Simulation summary

Task: estimate the r2SCAN ΔSCF on r2SCAN+rVV10 geometries result for a surface Cu atom (bonded to 9 Cu, and to C and Co of the adsorbate; 0.1 Å above the adsorbate-free surface's top heavy atom) beside the adsorbed product of the step CoCp(CO)2 → Co(C5H5)(CO)* + CO* on Cu(111) (clean surface) (adsorbate coverage of 1.14 per nm²) (remark: its lab check passed, but had no case like this; not fully relaxed in its magnetic state; the product may have lower forms).
Answer: Cu 2p3/2 binding energy (referenced to the Fermi level, calibrated to one measured line) 932.96 eV, Cu 2p3/2 relative binding energy (substrate line set to zero) 0.16 eV, initial-state contribution to the substrate-referenced copper 2p3/2 binding-energy shift 0.24 eV and final-state contribution to the Cu 2p3/2 core-level shift relative to the substrate peak -0.08 eV